Computed values

- Mg2Ni3O8 (C2/m): PBEsol+DMFT largest lasting moment of a d shell in the paramagnet 0.031 μB, largest instantaneous moment of a d shell 1.176 μB
- GaMn₄CuSe₈ (I4̄m2), neutral gallium antisite on the manganese site (GaMn), 28-atom cell: PBEsol+DMFT largest lasting moment of a d shell in the paramagnet 3.979 μB, largest instantaneous moment of a d shell 4.096 μB
- Ga₂ZnMn (P4/mmm): PBEsol+DMFT largest lasting moment of a d shell in the paramagnet 2.564 μB, largest instantaneous moment of a d shell 2.939 μB
- Bi₂RhY (P4/nmm): PBEsol+DMFT largest lasting moment of a d shell in the paramagnet 0.164 μB, largest instantaneous moment of a d shell 1.178 μB, mass enhancement of the quasiparticles 1.135
- Ni₆PdFe₂, (001) film, about 7 Å thick (on the ordered crystal's own axes), with Pt for the outermost Ni: PBEsol+DMFT largest lasting moment of a d shell in the paramagnet 2.703 μB, largest instantaneous moment of a d shell 2.882 μB
- diiron silicide (Fe₂Si) (P4/mmm), (101)-oriented surface, 10.5 Å film: PBEsol+DMFT largest lasting moment of a d shell in the paramagnet 2.263 μB, largest instantaneous moment of a d shell 2.607 μB
- Co₂FeMnAs₂ (Pmc2₁): PBEsol+DMFT largest lasting moment of a d shell in the paramagnet 3.325 μB, largest instantaneous moment of a d shell 3.521 μB
- PtSr₂H₄ (I4/mmm), rhodium substituting for platinum (RhPt), 1 in 5: PBEsol+DMFT largest lasting moment of a d shell in the paramagnet 0.969 μB, largest instantaneous moment of a d shell 1.230 μB
- PtSnO₄ (I4₁md), iron substituting for platinum (FePt), 12.5% Fe: PBEsol+DMFT largest lasting moment of a d shell in the paramagnet 4.327 μB, largest instantaneous moment of a d shell 4.405 μB
- Hf2VPtSe6Te2 (Pm): PBEsol+DMFT largest lasting moment of a d shell in the paramagnet 1.714 μB, largest instantaneous moment of a d shell 2.268 μB, mass enhancement of the quasiparticles 2.588
- VMo₃S₆Se₂ (P6̄m2), bismuth substituting for molybdenum (Bi_Mo) (site 2 of 2), 1 in 9: PBEsol+DMFT largest lasting moment of a d shell in the paramagnet 0.537 μB, largest instantaneous moment of a d shell 1.835 μB
- Ga₃Fe₄V (I4/mmm), zinc substituting for gallium (Zn_Ga) (site 2 of 2), 1 in 15: PBEsol+DMFT largest lasting moment of a d shell in the paramagnet 0.518 μB, largest instantaneous moment of a d shell 1.778 μB
- h-lithium manganese borate, lead substituting for lithium (PbLi), 1 in 6: PBEsol+DMFT (remark: not the ground state) largest lasting moment of a d shell in the paramagnet 4.841 μB, largest instantaneous moment of a d shell 4.857 μB
- AgRuO₃ (Pmmm), neutral missing oxygen atom (VO) (4-fold site), 30-atom cell: PBEsol+DMFT largest lasting moment of a d shell in the paramagnet 0.312 μB, largest instantaneous moment of a d shell 1.621 μB
- NiAs-type IrSn (P63/mmc), Co substituting for Sn, 8.33% Co: PBEsol+DMFT largest lasting moment of a d shell in the paramagnet 1.801 μB, largest instantaneous moment of a d shell 2.000 μB
- RhSrF₆ (R3̄m), neutral interstitial hydrogen atom (Hᵢ), 24-atom cell: PBEsol+DMFT largest lasting moment of a d shell in the paramagnet 0.923 μB, largest instantaneous moment of a d shell 1.337 μB